crystal, system, functional, remark, Bader charge on Al at the site of attack [e], QTAIM charge of the leaving O atom [e], AIM charge on the attacking hydrogen atom from the reactant molecule [e], AIM charge on the hydrogen atom being transferred [e]
Al2O3 in non-crystalline form, "reaction Al-O + H2 → Al-H + H-O of one molecule with one Al-O bond, product structure, from one representative bond of length 1.79 Å between the attacked Al (bound to 5 O) and the departing O (bound to 3 Al, at 121° and 129° to the bond)", r²SCAN+rVV10, a learned potential made the glass; other bonds change too; the attacked bond doesn't fully break, 2.49, -1.51, -0.75, 0.60